Calculated properties

[DD-PBE0 on r2SCAN geometries] one extra Fe atom in organosilicate glass (SiCOH) with a 1:1 methyl:Si ratio, charge +2, Fermi level at mid-gap, mean over cells' lowest sites (remark: not checked against measurements; the glass is a bond-switching model): E_sol vs. isolated Fe atom = -0.90 eV
[optB86b-vdW on r2SCAN geometries] RuTi (Pm-3m), Zn on Ti's site (remark: not checked against measurements; may not be converged with the cell's size): Zn impurity formation energy, referenced to bulk Zn and bulk Ti = 0.80 eV
[r2SCAN] Ru₂Al₃ (I4/mmm), iron replacing aluminum, the lowest of the inequivalent sites, rich limits set by the pure elements or spontaneous vacancies, ignoring other compounds (remark: not checked against measurements): heat of solution of bulk iron at the Ru-rich limit = 0.19 eV, heat of solution of bulk iron at the Al-rich limit = 1.47 eV
[r2SCAN] TiC (Fm-3m), K on Ti's site, rich limits set by the pure elements or spontaneous vacancies, ignoring other compounds (remark: not checked against measurements): heat of solution of bulk potassium at the Ti-rich limit = 10.62 eV, heat of solution of bulk potassium at the C-rich limit = 9.82 eV